rev-vdW-DF2 gives an adlayer of NiCp on Al-terminated Ni2Al3(10-11) (periodic surface cell of 1.21 square nanometres) (remark: a forced packing, past saturation) a work function (5.0 per nm²) of 4.22 eV and a mean Bader charge per adsorbate (5.0 per nm²) of -1.45 e.
B3LYP-D4/C-PCM predicts that TS3 of the aqueous SiF3-NHSiF3 + OH⁻ reaction (Si–N cleavage, cluster model of SiN_x) (3 further explicit waters, etchant at 1 mol/L, associative path; at this point: Si-N breaks and 2 H transfers) has a Si-N distance (bond to the leaving group) of 1.959 Å and a magnitude of the imaginary frequency of 378 cm-1.
PBEsol gives diffusion of the pair of substitutional Cl and a vacancy on Al sites along the coincidence interface of Al3Sc(111) with Si-terminated 3C-SiC(111) (commensurate 4:13 interface supercell, rotated 13.9°, SiC strained 4.1%/4.1%) (remark: the same calculation in r2SCAN missed its lab check; an idealized interface) a segregation energy from the same defect in bulk Al3Sc (negative if bound) of -1.77 eV.
RPBE+D4 predicts that As substituting for Si at the coincidence interface of B20 CoSi(001) with two sheets of graphene (one solute in every 0.77 nm², 4:15 surface cells coincident, 15° twist, graphene lattice strained by 0.8% and -3%) (remark: the same calculation in r2SCAN missed its lab check; an idealized interface, with no sites tried inside the graphene; the interface was relaxed in a higher electronic state; the host has moments that may be an artifact) has a Rice-Wang change in the work of separation per solute atom (negative if embrittling) (solute on the CoSi fracture surface) of -0.08 eV.
PBEsol gives anatase TiO2 with 1 In for Ti and 1 Cl for O in 16 formula units (lowest arrangement found, stress-free, space group Pm, the ideal anatase cell's axes a ≤ b) (remark: not checked against measurements; the cell is polar, so this may be a frozen ferroelectric's response; includes local shifts around the defects) an ionic polarization from formal charges of 6.0 μC/cm².
optB88-vdW//rev-vdW-DF2 predicts that the reaction Rh(hfac)(CO)2(g) + 10/3 O3(g) + 5/2 H2(g) → Rh(s) + 7 CO2(g) + 6 HF(g) (hfac: hexafluoroacetylacetonate) (remark: this method missed its lab check, putting depositions too far uphill) has an electronic reaction energy of -28.87 eV, a reaction free energy with each gas at 1 bar (200 °C) of -32.78 eV, a reaction free energy with each gas at 1 bar (300 °C) of -33.66 eV and a reaction free energy with each gas at 1 bar (400 °C) of -34.53 eV.
LAK on r2SCAN geometries gives an O atom (bonded to 4 In; 2.82 Å from the defect) at an O vacancy holding one H (charge +1; as H on metal; the missing O was bonded to 4 In; nearest metals In at 2.0 Å, In at 2.3 Å, In at 2.4 Å, In at 2.8 Å and In at 4.0 Å) in non-crystalline In2O3 (remark: such values missed their lab check; a learned potential made the glass) a quadrupole coupling C_Q of ¹⁷O of -2.19 MHz.
HSE06 on r2SCAN geometries gives an O atom (bonded to 3 Ga; 2.96 Å from the defect) at interstitial H (charge +1; as a hydroxyl; nearest metals Ga at 2.4 Å, In at 2.7 Å, Ga at 3.0 Å, Zn at 3.1 Å and Ga at 3.4 Å) in amorphous multicomponent oxide with In, Ga and Zn cations in a mole ratio of 1:4:1 (remark: such values missed their lab check; a learned potential made the glass) a quadrupole coupling C_Q of ¹⁷O of 4.53 MHz.